compound; symmetry; case; method; remark; computed smallest direct gap [eV]; expt.
cubic BaZrO3; Pm-3m; -; GW (G0W0@PBE); -; 4.874; smallest direct gap = 5.3 eV (cubic perovskite, Gamma-Gamma)
Cs₂PdI₆ (cesium palladium iodide); I4/mmm; -; HSE06; -; 1.523; -
GaIn5N6; P3m1; -; HSE06; -; 0.887; -
SnSiC2; P63mc; -2.4% biaxial strain in the (0001) plane; PBE; -; 1.946; -
SnTiS₄ (tin titanium sulfide); P3m1; -; r²SCAN+D3(BJ); -; 0.834; -
Mo₂S₃Te; Imm2; +1.5% biaxial strain in the (010) plane; LDA; -; 0.491; -
HfZrO4; P-4m2; -3% uniaxial strain along [001]; HSE06@PBE; -; 6.040; -
SnHgSe2; Cm; -; r²SCAN+D3(BJ); -; 0.644; -
YScAlN3; P3m1; -2.4% biaxial strain in the (10-10) plane, other dimensions held; mBJ; -; 2.239; -
HfZr2GeO8; Amm2; -; HSE06; -; 4.237; -
CdZnS₂ (cadmium zinc sulfide); P4̄m2; +1% biaxial strain in the (110) plane, other dimensions held; HSE06@PBE; -; 2.247; -
AgAlO2; P63/mmc; +4.5% biaxial strain in the (0001) plane; PBE0@PBE; -; 5.045; -
InGa₂N₃ (indium gallium nitride); I4̄m2; +2% biaxial strain in the (001) plane; GW (G0W0@PBE); -; 1.349; -
Mo₂S₃Se; P3m1; at 1.5 GPa; GFN1-xTB (tight binding); doubtful: it relaxed to a cell whose proportions differ from the given one's by over 8%; 1.013; -
GaAlAsP; Pmm2; +1.2% biaxial strain in the (010) plane; r²SCAN; -; 1.711; -
Al₂S₃ (aluminum sulfide); R3̄c; +3% biaxial strain in the (0001) plane; HSE06@PBE; -; 3.429; unstrained Al2S3 (P61): band gap = 4.1 eV